First-principles data

Crystal, Space group, Functional, Result
orthorhombic NiV2Se5, "Cmcm, #63", r2SCAN+rVV10, mean atoms-in-molecules (AIM) charge on Ni 0.16 e; mean atoms-in-molecules (AIM) charge on V 1.40 e; mean atoms-in-molecules (AIM) charge on Se -0.59 e
monoclinic La3IrAu2, "C2/m, #12", r²SCAN, mean atoms-in-molecules (AIM) charge on La 1.50 e; mean atoms-in-molecules (AIM) charge on Ir -1.90 e; mean atoms-in-molecules (AIM) charge on Au -1.30 e
monoclinic Sc4Ti2Si3C3, "C2/c, #15", r²SCAN, mean atoms-in-molecules (AIM) charge on Sc 1.65 e; mean atoms-in-molecules (AIM) charge on Ti 1.59 e; mean atoms-in-molecules (AIM) charge on Si -1.16 e; mean atoms-in-molecules (AIM) charge on C -2.10 e
tetragonal Th4Si3S, "I4/mmm, #139", r²SCAN, mean atoms-in-molecules (AIM) charge on Th 1.76 e; mean atoms-in-molecules (AIM) charge on Si -1.84 e; mean atoms-in-molecules (AIM) charge on S -1.50 e
Se, P212121, r2SCAN+rVV10, mean atoms-in-molecules (AIM) charge on Se 0.00 e
rhombohedral Cs3U3SnS8, "R-3m, #166", r2SCAN+rVV10, mean atoms-in-molecules (AIM) charge on Cs 0.81 e; mean atoms-in-molecules (AIM) charge on U 2.05 e; mean atoms-in-molecules (AIM) charge on Sn 1.06 e; mean atoms-in-molecules (AIM) charge on S -1.20 e
monoclinic nickel formate dihydrate, "P21/c, #14", r2SCAN+U+rVV10, mean atoms-in-molecules (AIM) charge on Ni 1.42 e; mean atoms-in-molecules (AIM) charge on H 0.46 e; mean atoms-in-molecules (AIM) charge on C 1.68 e; mean atoms-in-molecules (AIM) charge on O -1.26 e
tetragonal CaY5Ag4, "P4/mmm, #123", r²SCAN, mean atoms-in-molecules (AIM) charge on Ca 1.10 e; mean atoms-in-molecules (AIM) charge on Y 1.18 e; mean atoms-in-molecules (AIM) charge on Ag -1.76 e